Formula	Case	Theory	Remark	Result
amorphous In-Ga-Zn-O (In:Ga:Zn = 2:3:1)	Ga atom (bonded to 4 O; 3.96 Å from the defect) at an O vacancy (charge 0; the missing O was bonded to 1 In and 2 Ga; nearest metals Ga at 1.6 Å, In at 1.7 Å, Ga at 2.8 Å, Ga at 3.2 Å and Ga at 3.6 Å)	DFT-r2SCAN	such values missed their lab check; a learned potential made the glass; includes a lasting rearrangement of the glass	⁷¹Ga quadrupole coupling constant (C_Q) 21.0 MHz; η$_{Q}$ 0.39
amorphous In-Ga-O with In:Ga = 1:2	Ga atom (bonded to 5 O; 2.98 Å from the defect) at interstitial H (charge +1; as a hydroxyl; nearest metals Ga at 2.4 Å, Ga at 2.5 Å, In at 2.5 Å, Ga at 2.6 Å and In at 2.8 Å)	HSE06 on r2SCAN geometries	such values missed their lab check; a learned potential made the glass	⁷¹Ga quadrupole coupling constant (C_Q) 26.1 MHz
amorphous Ga-Zn-O with Ga:Zn = 1:1	Ga atom (bonded to 4 O; 3.53 Å from the defect) (the lower in coupling of 2 such) at an O vacancy with one H 2.4 Å away (charge -1; as H on metal; the missing O was bonded to 1 Ga and 2 Zn; the metals nearest to the vacant site are Ga at 1.4 Å, Zn at 1.6 Å, Zn at 1.7 Å, Ga at 3.3 Å and Ga at 3.4 Å)	HSE06 on r2SCAN geometries	such values missed their lab check; a learned potential made the glass; metals trap two of the electrons	⁷¹Ga quadrupole coupling constant (C_Q) -14.2 MHz
amorphous Ga-Zn oxide (Ga:Zn = 2:1)	Ga atom (bonded to 5 O; 3.31 Å from the defect) at an O vacancy holding one H (charge -1; as H on metal; the missing O was bonded to 2 Ga and 1 Zn; nearest metals Ga at 1.4 Å, Zn at 1.8 Å, Ga at 2.2 Å, Ga at 3.1 Å and Ga at 3.2 Å)	HSE06 on r2SCAN geometries	such values missed their lab check; a learned potential made the glass; metals trap two of the electrons	⁷¹Ga quadrupole coupling constant (C_Q) -16.4 MHz